Calculations on the elementary step Mo(C₆H₆)* → Mo* + C₆H₆* over the (110) facet of molybdenum with oxygen preadsorbed at 10.7 atoms nm⁻² (A = 1.12 nm²) with harmonic transition-state theory on optB88-vdW//rev-vdW-DF2 (remark: the same calculation in rev-vdW-DF2 missed its lab check on clean surfaces' barriers; the layer has a lower arrangement that the search missed; only an estimate, as no saddle converged) yield a log10(k_f/s⁻¹) at 200 °C of -8.2, a log10(k_f/s⁻¹) at 300 °C of -4.4 and a log10(k_f/s⁻¹) at 400 °C of -1.8. Calculations on the elementary step Al(C₂H₅)₂Cl* → Al(C₂H₅)₂* + Cl* at the Al/Ir-terminated (110) surface of IrAl with harmonic transition-state theory on optB88-vdW//rev-vdW-DF2 (remark: the same calculation in rev-vdW-DF2 missed its lab check on barriers) yield a log10(k_f/s⁻¹) at 200 °C of 9.5, a log10(k_f/s⁻¹) at 300 °C of 10.1, a log10(k_f/s⁻¹) at 400 °C of 10.4, a common logarithm of the rate constant of the back reaction in s⁻¹ per site, at 300 °C and unit coverages of 12.1 and a common logarithm of the reaction probability per molecule striking the surface from the gas at 300 °C of 0.0. Calculations on the reaction SiI2N(CH3)2* → SiIN(CH3)2* + I* on Si-terminated hexagonal MoSi2(10-11) with harmonic transition-state theory on rev-vdW-DF2 (remark: this method missed its lab check on barriers) yield a log10(k_f/s⁻¹) at 200 °C of 12.3, a log10(k_f/s⁻¹) at 300 °C of 12.4 and a log10(k_f/s⁻¹) at 400 °C of 12.4. With harmonic transition-state theory on optB88-vdW//rev-vdW-DF2, we obtain for the reaction Mo(NH3)F3* → Mo(NH2)(HF)F2* on Mo/N-terminated β-Mo2N(001) (remark: the same calculation in rev-vdW-DF2 missed its lab check on barriers) a log10(k_f/s⁻¹) at 200 °C of 0.8, a log10(k_f/s⁻¹) at 300 °C of 2.7, a log10(k_f/s⁻¹) at 400 °C of 4.1 and a log10(k_−1/s⁻¹), reverse step, T = 300 °C of 11.3. With harmonic transition-state theory on optB88-vdW//rev-vdW-DF2, we obtain for the splitting of CH₃NCH₂* into CH₃N* and CH₂* on the Al₃Ta(110) surface with aluminum as the outermost layer (remark: the same calculation in rev-vdW-DF2 missed its lab check on barriers) a log10(k_f/s⁻¹) at 200 °C of 4.5, a log10(k_f/s⁻¹) at 300 °C of 6.2, a log10(k_f/s⁻¹) at 400 °C of 7.4, a common logarithm of the rate constant of the back reaction in s⁻¹ per site, at 300 °C and unit coverages of -1.9 and a common logarithm of the reaction probability per molecule striking the surface from the gas at 300 °C of 0.0. Calculations on the reaction RhCp(CO)2* → Rh(CO)2* + (Cp)* on Rh(111) precovered with 3.8 NH per nm² (1.57 nm² cell) with harmonic transition-state theory on rev-vdW-DF2 (remark: this method missed its lab check on clean surfaces' barriers; DFT didn't follow the whole path; may be too fast, as any rise to the separated fragments isn't counted) yield a log10(k_f/s⁻¹) at 200 °C of 8.4, a log10(k_f/s⁻¹) at 300 °C of 9.2, a log10(k_f/s⁻¹) at 400 °C of 9.7 and a log₁₀ of the reaction probability per gas-surface collision at 300 °C, without blocking by the layer of 0.0. With harmonic transition-state theory on rev-vdW-DF2, we obtain for the reaction Ru(C6H6)(tmm)* + O* → Ru(CH2C(CH)CH2)(C6H6)* + OH* on Ru(0001) (tmm: trimethylenemethane) (remark: this method missed its lab check on barriers) a log10 of the forward rate coefficient in s⁻¹ per surface site at 200 °C, for unit coverages of the reactants of -2.1, a log10 of the forward rate coefficient in s⁻¹ per surface site at 300 °C, for unit coverages of the reactants of 0.4, a log10 of the forward rate coefficient in s⁻¹ per surface site at 400 °C, for unit coverages of the reactants of 2.2 and a common logarithm of the rate constant of the back reaction in s⁻¹ per site, at 300 °C and unit coverages of -15.7. With harmonic transition-state theory on rev-vdW-DF2, we obtain for the reaction Ti(CH3CH(CH3)O)3N* → Ti(CH3CH(CH3)O)2N* + CH3CH(CH3)O* on N/Ti-terminated TiN(100) (remark: this method missed its lab check on barriers) a log10(k_f/s⁻¹) at 200 °C of 1.2, a log10(k_f/s⁻¹) at 300 °C of 3.3, a log10(k_f/s⁻¹) at 400 °C of 4.7 and a common logarithm of the rate constant of the back reaction in s⁻¹ per site, at 300 °C and unit coverages of 8.1. With harmonic transition-state theory on rev-vdW-DF2, we obtain for H loss from SiH₂F₂* to give SiHF₂* and H* on Si-terminated C49-TiSi₂(021) (a axis shortest, b axis longest) (remark: this method missed its lab check on barriers) a log10(k_f/s⁻¹) at 200 °C of 12.2, a log10(k_f/s⁻¹) at 300 °C of 12.2, a log10(k_f/s⁻¹) at 400 °C of 12.3, a common logarithm of the rate constant of the back reaction in s⁻¹ per site, at 300 °C and unit coverages of 4.8 and a common logarithm of the reaction probability per molecule striking the surface from the gas at 300 °C of -2.1. With harmonic transition-state theory on rev-vdW-DF2, we obtain for SiCl₂I* dissociation to SiCl₂* + I* on Si-terminated RhSi(011), a MnP-type structure indexed with b < a < c (remark: this method missed its lab check on barriers) a log10(k_f/s⁻¹) at 200 °C of 12.2, a log10(k_f/s⁻¹) at 300 °C of 12.3, a log10(k_f/s⁻¹) at 400 °C of 12.3 and a common logarithm of the rate constant of the back reaction in s⁻¹ per site, at 300 °C and unit coverages of 7.1. With harmonic transition-state theory on optB88-vdW//rev-vdW-DF2, we obtain for the reaction Al(N(CH3)2)I2* → AlI2* + N(CH3)2* on Al-terminated θ-CuAl2(001) (remark: the same calculation in rev-vdW-DF2 missed its lab check on barriers) a log10(k_f/s⁻¹) at 200 °C of 4.5, a log10(k_f/s⁻¹) at 300 °C of 6.1, a log10(k_f/s⁻¹) at 400 °C of 7.2, a common logarithm of the rate constant of the back reaction in s⁻¹ per site, at 300 °C and unit coverages of 7.3 and a common logarithm of the reaction probability per molecule striking the surface from the gas at 300 °C of 0.0. Calculations on the elementary step CHCH(C)O* + * → CHCHO* + C* on Ir(211) with harmonic transition-state theory on optB88-vdW//rev-vdW-DF2 (remark: the same calculation in rev-vdW-DF2 missed its lab check on barriers) yield a log10(k_f/s⁻¹) at 200 °C of 8.0, a log10(k_f/s⁻¹) at 300 °C of 9.0, a log10(k_f/s⁻¹) at 400 °C of 9.6 and a common logarithm of the rate constant of the back reaction in s⁻¹ per site, at 300 °C and unit coverages of 1.1. Calculations on the reaction Al(C2H5)2F* → Al(C2H5)F* + C2H5* on Al-terminated γ-TiAl(110) with harmonic transition-state theory on rev-vdW-DF2 (remark: this method missed its lab check on barriers) yield a log10(k_f/s⁻¹) at 200 °C of 12.2, a log10(k_f/s⁻¹) at 300 °C of 12.3, a log10(k_f/s⁻¹) at 400 °C of 12.4, a common logarithm of the rate constant of the back reaction in s⁻¹ per site, at 300 °C and unit coverages of 11.4 and a common logarithm of the reaction probability per molecule striking the surface from the gas at 300 °C of 0.0. Calculations on loss of one H atom from adsorbed SiHOCH₃ to the surface, forming SiOCH₃* and H*, on Si-terminated TaSi₂(10-12) with harmonic transition-state theory on optB88-vdW//rev-vdW-DF2 (remark: the same calculation in rev-vdW-DF2 missed its lab check on barriers; the surface itself rearranges) yield a log10(k_f/s⁻¹) at 200 °C of 11.4, a log10(k_f/s⁻¹) at 300 °C of 11.7 and a log10(k_f/s⁻¹) at 400 °C of 12.0. Calculations on the reaction WO2Cl2* + SiI3* → WO2Cl* + SiClI3* on Si-terminated tetragonal WSi2(112) with harmonic transition-state theory on r2SCAN+rVV10//rev-vdW-DF2 (remark: the same calculation in rev-vdW-DF2 missed its lab check on barriers; only an estimate, as no saddle converged; further bonds break past the saddle) yield a log10 of the forward rate coefficient in s⁻¹ per surface site at 200 °C, for unit coverages of the reactants of -1.6, a log10 of the forward rate coefficient in s⁻¹ per surface site at 300 °C, for unit coverages of the reactants of 0.8 and a log10 of the forward rate coefficient in s⁻¹ per surface site at 400 °C, for unit coverages of the reactants of 2.6. With harmonic transition-state theory on rev-vdW-DF2, we obtain for PO* → O* + P* on Al/Sc-terminated Al₃Sc(111) (remark: this method missed its lab check on barriers; the saddle has no imaginary mode on a rigid slab) a log10(k_f/s⁻¹) at 200 °C of 10.4, a log10(k_f/s⁻¹) at 300 °C of 10.9, a log10(k_f/s⁻¹) at 400 °C of 11.3 and a common logarithm of the rate constant of the back reaction in s⁻¹ per site, at 300 °C and unit coverages of -6.6. With harmonic transition-state theory on RPBE//rev-vdW-DF2, we obtain for the reaction SiH3Cl* → SiH3* + Cl* on Si-terminated TiSi(210) (axes b < c < a) a log10(k_f/s⁻¹) at 200 °C of 12.1, a log10(k_f/s⁻¹) at 300 °C of 12.2, a log10(k_f/s⁻¹) at 400 °C of 12.3, a common logarithm of the rate constant of the back reaction in s⁻¹ per site, at 300 °C and unit coverages of 9.1 and a common logarithm of the reaction probability per molecule striking the surface from the gas at 300 °C of -0.7. Calculations on the reaction SiClF(a) → SiCl(a) + F(a) on δ-Ni₂Si(100), Ni termination, b < a < c axis convention with harmonic transition-state theory on optB88-vdW//rev-vdW-DF2 (remark: the same calculation in rev-vdW-DF2 missed its lab check on barriers) yield a log10(k_f/s⁻¹) at 200 °C of 2.5, a log10(k_f/s⁻¹) at 300 °C of 4.3, a log10(k_f/s⁻¹) at 400 °C of 5.6 and a common logarithm of the rate constant of the back reaction in s⁻¹ per site, at 300 °C and unit coverages of 8.3. With harmonic transition-state theory on optB88-vdW//rev-vdW-DF2, we obtain for the reaction SiH2I* → SiH2* + I* on Ni/Si-terminated NiSi(111) (remark: the same calculation in rev-vdW-DF2 missed its lab check on barriers) a log10(k_f/s⁻¹) at 200 °C of 10.0, a log10(k_f/s⁻¹) at 300 °C of 10.4, a log10(k_f/s⁻¹) at 400 °C of 10.8 and a common logarithm of the rate constant of the back reaction in s⁻¹ per site, at 300 °C and unit coverages of 6.1. Calculations on the reaction CH* + O* → OH* + C* on W(110) with harmonic transition-state theory on r2SCAN+rVV10//rev-vdW-DF2 (remark: the same calculation in rev-vdW-DF2 missed its lab check on barriers) yield a log10 of the forward rate coefficient in s⁻¹ per surface site at 200 °C, for unit coverages of the reactants of -11.3, a log10 of the forward rate coefficient in s⁻¹ per surface site at 300 °C, for unit coverages of the reactants of -7.1, a log10 of the forward rate coefficient in s⁻¹ per surface site at 400 °C, for unit coverages of the reactants of -4.1 and a common logarithm of the rate constant of the back reaction in s⁻¹ per site, at 300 °C and unit coverages of 5.7. With harmonic transition-state theory on optB88-vdW//rev-vdW-DF2, we obtain for the surface reaction CCCHCO_ads → CCHCC_ads + O_ads on single-crystal Cu(111) (remark: the same calculation in rev-vdW-DF2 missed its lab check on barriers) a log10(k_f/s⁻¹) at 200 °C of -7.0, a log10(k_f/s⁻¹) at 300 °C of -3.6, a log10(k_f/s⁻¹) at 400 °C of -1.2 and a common logarithm of the rate constant of the back reaction in s⁻¹ per site, at 300 °C and unit coverages of 6.0. With harmonic transition-state theory on r2SCAN+rVV10//rev-vdW-DF2, we obtain for CH₂OH_ad → HCHO_ad + H_ad on the (010) facet of ScSi terminated by both Sc and Si (axis lengths c < a < b) (remark: the same calculation in rev-vdW-DF2 missed its lab check on barriers) a log10(k_f/s⁻¹) at 200 °C of 5.9, a log10(k_f/s⁻¹) at 300 °C of 7.0, a log10(k_f/s⁻¹) at 400 °C of 7.8 and a common logarithm of the rate constant of the back reaction in s⁻¹ per site, at 300 °C and unit coverages of -0.3. With harmonic transition-state theory on r2SCAN+rVV10//rev-vdW-DF2, we obtain for loss of one Cl atom from adsorbed SiH₂Cl₂ to the surface, forming SiH₂Cl* and Cl*, on Si-terminated NbSi₂(10-12) (remark: the same calculation in rev-vdW-DF2 missed its lab check on barriers) a log10(k_f/s⁻¹) at 200 °C of 10.5, a log10(k_f/s⁻¹) at 300 °C of 10.8, a log10(k_f/s⁻¹) at 400 °C of 11.1, a common logarithm of the rate constant of the back reaction in s⁻¹ per site, at 300 °C and unit coverages of 4.2 and a common logarithm of the reaction probability per molecule striking the surface from the gas at 300 °C of 0.0.